With r²SCAN+U, we obtain for LiCdWF8 [I-4] a number of electrons in occupied 4d states per Cd atom of 10, a centre of gravity of the occupied Cd 4d states with respect to the top of the valence band of -6.79 eV, a number of electrons in occupied 5d states per W atom of 2.9, a centre of gravity of the occupied W 5d states with respect to the top of the valence band of -5.13 eV, a number of electrons in occupied 2p states per F atom of 5.6 and a centre of gravity of the occupied F 2p states with respect to the top of the valence band of -4.23 eV. Calculations on K3AgSn3Se8 [P4/nbm] with r²SCAN+rVV10 yield a number of electrons in occupied 3p states per K atom of 6.0, a centre of gravity of the occupied K 3p states with respect to the top of the valence band of -13.31 eV, a number of electrons in occupied 4d states per Ag atom of 9.9, a centre of gravity of the occupied Ag 4d states with respect to the top of the valence band of -2.79 eV, a number of electrons in occupied 5s states per Sn atom of 1.3 and a centre of gravity of the occupied Sn 5s states with respect to the top of the valence band of -7.90 eV.